FePd4Zn3 (P4/mmm) / r2SCAN meta-GGA / DOS at the Fermi level: 0.40 per eV per atom
AgAsS2 (R-3) / r2SCAN meta-GGA / effective mass of electrons in the (001) plane: 2.6 m_e / effective mass of electrons along the crystallographic c axis: 0.93 m_e
CsHgCl<sub>3</sub> (P3<sub>2</sub>, #145) / r2SCAN+rVV10 / average Bader volume of Cs: 39.3 Å³ / average Bader volume of Hg: 20.1 Å³ / average Bader volume of Cl: 31.6 Å³
In<sub>7</sub>IrTaO<sub>8</sub> (F-43m, #216) / r2SCAN meta-GGA / mean Bader charge on indium atoms: 1.26 e / mean Bader charge on iridium atoms: -1.33 e / mean Bader charge on tantalum atoms: 2.80 e / mean Bader charge on oxygen atoms: -1.28 e
RbCeCdS3 (Cmcm) / r2SCAN+rVV10 / Rb 4p electron count per atom (filled states): 6.0 / centroid of the occupied Rb 4p PDOS (E<sub>VBM</sub> = 0): -11.74 eV / Ce 5d electron count per atom (filled states): 1.8 / Ce 4f electron count per atom (filled states): 1.3 / centroid of the occupied Ce 4f PDOS (E<sub>VBM</sub> = 0): -0.31 eV / Cd 4d electron count per atom (filled states): 10
Ca<sub>4</sub>PuS<sub>5</sub> (I4/mmm, #139) / r2SCAN meta-GGA / shortest Ca–S bond length: 2.84 angstrom / shortest Pu–S bond length: 2.84 angstrom
C<sub>22</sub>H<sub>30</sub>N<sub>4</sub>O<sub>2</sub> (P-1, #2) / r2SCAN+rVV10 shifted to the HSE06 gap / computed absorption onset relative to the band gap: 0.01 eV / direct-transition absorption onset at α = 10 × 10⁴ cm⁻¹: 2.45 eV / absorption coefficient at 589 nm from direct transitions: 0.00 per μm / ideal PCE at 0.5 μm absorber thickness (direct transitions only): 13.0 %
yttrium dititanate (C2/m, #12) / r2SCAN meta-GGA / splitting of the top two valence bands: 0.18 eV
Ba2FeInO5 (Cmc21) / r2SCAN+U shifted to the HSE06 gap / a-axis refractive index at 589 nm: 2.07 / index of refraction for b-polarized light (589 nm): 2.03 / RI at 589 nm (along c): 2.02
AgAu<sub>6</sub>Ga (Amm2, #38) / r2SCAN meta-GGA / average Bader volume of Ag: 15.5 Å³ / average Bader volume of Au: 18.2 Å³ / average Bader volume of Ga: 13.6 Å³
Sr3Ir4Si4 (I-43m) / r2SCAN meta-GGA / shortest Ir–Si bond length: 2.34 angstrom / shortest Sr–Si bond length: 3.09 angstrom
BaPd<sub>2</sub>Ge<sub>2</sub> (P4/nmm, #129) / r2SCAN meta-GGA / mean Bader charge on barium atoms: 1.28 e / mean Bader charge on palladium atoms: -0.62 e / mean Bader charge on germanium atoms: -0.02 e
C<sub>22</sub>H<sub>24</sub>CoN<sub>4</sub>O<sub>8</sub> (P-1, #2) / r2SCAN+rVV10 / Curie-Weiss temperature θ<sub>CW</sub>: -0.65 K
CuAuO<sub>2</sub> (R-3m, #166) / r2SCAN meta-GGA / maximum spin moment within an atomic sphere: 0.89 μB
Ba2GdO3Br (P4/nmm) / r2SCAN meta-GGA / magnitude of the Br quadrupole coupling constant: 17.1 MHz / highest nuclear quadrupole resonance frequency of bromine: 8.57 MHz
Sc3Mg3PtAu2 (P-62m) / r2SCAN meta-GGA / plasma frequency: 3.51 eV / rms band velocity at the Fermi level: 3.56 ×10⁵ m/s / bulk resistivity × electron mean free path: 15.5 ×10⁻¹⁶ Ω m² / minimum plasma frequency: 2.52 eV / max. plasma freq.: 4.93 eV / ρ<sub>0λ</sub> along the best axis: 8.20 ×10⁻¹⁶ Ω m²